{"compound": "GaMg3Zn8", "space_group": "Cm, #8", "system": "neutral Mg vacancy (next to 1 Ga, 3 Mg and 12 Zn), 36-atom host supercell, chemical potentials taken from the elemental phases", "method": "PET-OMAD-S (machine-learned potential)", "E_form [eV]": 1.0}